First-principles data

r²SCAN+rVV10 gives a free-standing (101) film of 12 cation layers cut from monoclinic (P21/c) Hf0.5Zr0.5O2 (Hf and Zr in alternate planes, bare) (remark: not checked against measurements; the k-mesh can miss a band edge) an electron affinity (EA) based on the bulk conduction band edge, averaged over the top and bottom surfaces of 1.92 eV.
r²SCAN+rVV10 gives one Ni atom on free-standing graphene with a single C vacancy (where it lands) (remark: this method missed its lab check) an out-of-plane distance from the centre plane of the sheet of 1.06 Å.
TASK gives vacant O site near the boundary between non-crystalline SiO2 and non-crystalline InGaZnO4 (model 2) (3.2 Å from interface 1 in a-InGaZnO4, coordinated by 2 Ga and 1 Zn) (remark: one site in one model; a metastable level in HSE06; the glass itself may hold the carrier; a nearby site is lower; a lower state of another sort isn't counted; not converged with the cell's size; a lower structure may be missing; the same calculation in HSE06 missed its lab check) a +2/+1 trap level above the valence band edge of amorphous InGaZnO4 of 1.82 eV.
B2GP-PLYP-D3(BJ)//ωB97X-D3(BJ) predicts that gaseous Mo(EtCp)⁻ (septet, anion of: (ethylcyclopentadienyl)molybdenum) has an electronic energy of the triplet relative to the septet of 0.39 eV.
hybrid DFT (HSE06) predicts that a magnesium vacancy paired with substitutional tin on the magnesium site in Mg1 O1 (in the lowest-lying minimum on its diffusion path) (remark: not checked against measurements) has a defect relaxation volume for q = 0 of 6.3 Å^3.
r²SCAN+rVV10 predicts that the removal of one surface atom as Ta(g) on initially bare cubic TaN(100), after replacing 7.8 N per nm² by O (0.77 nm² cell) (remark: not checked against measurements; a rebuilt layer, which a real surface needn't reach; an upper bound; the starting surface has a lower form) has an energy required for removal at the least strongly held site found, any ligands being taken from the surface of 12.28 eV.
PBEsol ΔSCF on r²SCAN+rVV10 geometries gives a surface Ti atom (bonded to 8 Si, and to O of the adsorbate; level with the adsorbate-free surface's top heavy atom; one of 2 alike) beside intact adsorbed hexafluoroacetylacetone (enol) on pristine (001) facet of C54-type TiSi2 (surface coverage 0.64 nm⁻²) (remark: its lab check passed, but had no case like this; the thin slab distorts; the surface is metastable, as it has a lower form) a ΔBE(Ti 2p3/2) vs. the substrate peak of 0.58 eV.
r²SCAN+rVV10 predicts that a full inhibitor layer of hexamethyldisilazane (bound by SiMe3(NHSiMe3) → SiC3H10N* + SiC3H9*) on bare Mo(110) surface (supercell area 1.54 nm², surface density 1.3 molecules per nm²) has a maximum pinhole diameter after loss of the most weakly bound molecule of 6.6 Å, a van der Waals surface coverage of 0.83, a largest opening diameter of 1.4 Å and a mean z_top of the molecules above the surface of 5.6 Å.
DFT (LDA) gives polar orthorhombic (Pca21) Hf0.5Zr0.5O2 (Hf16Zr16O64 SQS (one configuration), (111) film strained biaxially by +3%, collective polarization reversal, anions crossing the cation planes, Pbcm-mediated) (remark: not checked against measurements) an energy barrier to polarisation reversal, ΔEb of 177.8 meV per formula unit and a half the switched polarization along c of 72.5 μC/cm².
RPBE on rescaled rev-vdW-DF2 geometries predicts that Al-terminated RuAl(100) with one Ru atom 4.3 Å below the surface replaced by I (remark: the same calculation in rev-vdW-DF2 missed its lab check on pure metals) has a substitutional formation energy E_f (μ_I from gaseous HI minus 1/2 H2, μ_Ru from bulk solid Ru) of 4.37 eV.
transition-state theory on r²SCAN+rVV10 gives the reaction C6H13S* + H2O → HexSH + OH* at a full inhibitor layer of hexanethiol (bound by HexSH → C6H13S* + ½ H2; 6.1 per nm²) on bare W(110) (1.48 nm² cell, gas at 10 Pa) (remark: this method missed its lab check on layers' densities and losses; a higher saddle may lie on the way; an unconfirmed saddle; the reference surface relaxed to a lower form; the saddle may be that of another motion; with estimated vibrations) a log10 of the reverse rate constant in s⁻¹ at 250 °C of 11.9 and a log10 of the reactive sticking probability at 250 °C of -18.3.
one-shot HSE06 on r²SCAN+rVV10 orbitals and geometries predicts that an unsupported (111) nanosheet comprising 8 cationic layers of m-ZrO2 (P21/c) (49 Å² surface cell, 4 H2O added to each of the top and bottom faces) (remark: not checked against measurements; sensitive to the arrangement of H; the k-mesh can miss a band edge) has an electron affinity (EA) based on the bulk conduction band edge, averaged over the top and bottom surfaces of 1.83 eV.